crystal  space group  case  measured  theory  remark  result
In2Zr4N  I4_1/amd  -  -  r2SCAN  -  cell volume per atom 19.6 A^3/atom
MgGa2GeN4  Pmn21  wavelength: 589  -  HSE06  -  589 nm refractive index calculated with the HSE06 hybrid functional 2.17; double refraction at 589 nm calculated from HSE06 hybrid-functional bands 0.021
InY2Se (10-11)  P6_3/mmc  -  -  r²SCAN+rVV10  -  surface formation energy 0.94 J/m²
FeAsS  P2_1/c  Vac_As[0] defect  -  r2SCAN  -  M_tot(with vacancy) − M_tot(pristine) 1 μB
B2 AlPd  -  -  density = 7.812 g/cm³ (cubic, phase stable above 1128 K, X-ray)  r2SCAN  -  theoretical density 7.80 g/cm^3; decomposition energy (negative if stable) 35 meV atom⁻¹; cohesive energy per atom 4.74 eV/atom; DOS at EF 0.30 per eV per atom
Bi4Se3S3  Pmc2_1  -  -  r²SCAN+rVV10  -  cell volume per atom 26.6 A^3/atom
Cd4MgS5  I-4  Vac_Cd[0] defect  -  r²SCAN+rVV10  -  M_tot(with vacancy) − M_tot(pristine) 0.00 μB
Bi4CaO9 (100)  Cmc2_1  -  -  r2SCAN  -  surface formation energy 0.82 J/m²
A15 Mo3Si  Pm-3n  -  -  RPBE  -  O adsorption energy (RPBE) -1.31 eV; C adsorption energy (RPBE) 1.71 eV; DFT-RPBE ΔΔE_ads(C − O) 3.02 eV
SnIn2ZnN4 (010)  Pmn2_1  -  -  r2SCAN  -  surface formation energy 1.50 J/m²
Zr8C2O  C2/m  -  -  r²SCAN+rVV10  -  magnetic moment 0.00 μB/atom
Ti2Mg2O5Cl2  I4/mmm  -  -  HSE06  -  theoretical smallest direct gap 3.89 eV
SmCsGeS4  P2_12_12_1  -  -  r2SCAN  4f moments left out  magnetic moment 0.00 μB/atom
UN  R-3m  -  UN (NaCl type, Fm-3m): formation enthalpy = -70.7 kcal/mol, or -1.533 eV/atom (298 K)  r2SCAN  -  ΔHf -1.52 eV/atom
Co3Si (30-31)  P6_3/mmc  -  -  r2SCAN  -  surface formation energy 1.99 J/m²
Ni2La3Si3 (001)  Cmcm  no spin  -  r2SCAN  -  surface formation energy 0.97 J/m²
InBi2O4F  P4/mmm  -  -  r2SCAN  -  theoretical density 8.61 g/cm^3; decomposition energy (negative if stable) 61 meV atom⁻¹; cohesive energy per atom 4.05 eV/atom
Ti32N33  P-43m  no spin  -  r2SCAN  -  theoretical density 5.35 g/cm^3; cohesive energy per atom 6.58 eV/atom; DOS at EF 0.413 per eV per atom
BiNdLi (101)  Pnma  -  -  r²SCAN+rVV10  -  electron work function 3.31 eV
W2V3O12 (011)  Pbcn  -  -  r2SCAN  -  r2SCAN molecular adsorption energy of H2 -0.10 eV
AlHg2AgS4 (001)  I-42m  -  -  r2SCAN  -  r2SCAN molecular adsorption energy of CH4 -0.08 eV
NaK2Cl3  P-3m1  -  -  HSE06  -  theoretical smallest direct gap 6.43 eV
Y2Ni2In  Cmmm  -  -  r2SCAN  -  bulk modulus B0 84 GPa
CuNaSe2  Pnnm  -  -  the study of doping limits (r²SCAN, against HSE06's band edges)  -  n-type Fermi-level pinning position below the conduction band edge -0.32 eV
Sr3As4  Fdd2  -  -  HSE06  -  theoretical smallest direct gap 1.40 eV
Co2Fe2Ge (01-15)  R-3m  -  -  r2SCAN  -  electron work function 4.72 eV
hexagonal Pd2Si  -  -  -  revTPSS  -  magnetic moment 0.00 μB/atom
Cd8Te7Se  F-43m  interstitial Co  -  the study of a defect (r²SCAN+rVV10, against HSE06's band edges)  -  defect formation enthalpy at mid-gap EF under the growth conditions most favourable to the defect 1.69 eV; ΔEf of the interstitial (EF at mid-gap, μ of the pure element) 1.69 eV
W8Ba7KO32  P1  -  -  B3LYP  -  ΔHf -2.79 eV/atom
Th2Co2In  P4/mbm  -  -  r²SCAN+rVV10  -  theoretical density 11.30 g/cm^3; decomposition energy (negative if stable) 36 meV atom⁻¹; cohesive energy per atom 5.32 eV/atom; DOS at EF 0.76 per eV per atom
Ti8MgCa3F40 (100)  Cm  -  -  r2SCAN  -  surface formation energy 0.19 J/m²
NbZrAs  Pnma  -  -  r2SCAN  -  rigidity modulus 93 GPa; tensile modulus 235 GPa